Simulation summary

- Cu₂GaAlTe₄ (I4̄): DFT-LDA (remark: doubtful) conduction-band effective mass 0.08 m₀
- Sr₂ZrTiO₆ (P4/mmm): DFT-LDA conduction-band effective mass 0.54 m₀
- ordered Ga₀.₅Al₀.₅N (Pmn2₁), under uniaxial strain of -1.2% in the [100] direction: WC conduction-band effective mass 0.25 m₀
- Ca2ZrHfO6 (Fm-3m): GGA-PBEsol conduction-band effective mass 0.51 m₀
- indium(III) phosphide (R3̄m), at 12 gigapascals: PBEsol+D3 (remark: doubtful: the gap is so narrow that the bands may be inverted) conduction-band effective mass 0.21 m₀; vs experiment: InP (phase not stated): electron mass = 0.077 m_e (single crystal, 77 K, n-type, band-edge mass extrapolated to zero field, infrared cyclotron resonance)
- ordered MoS₀.₂₅Se₁.₇₅ (Cm), uniaxial strain ∥ [010]: +1.6%, transverse dimensions constant: PBE+D3(BJ) (remark: doubtful) conduction-band effective mass 0.57 m₀
- Pb2MgSe2Te (P-3m1): r2SCAN meta-GGA conduction-band effective mass 0.24 m₀
- KNaNb2O6 (R3m): GGA-PBE conduction-band effective mass 0.94 m₀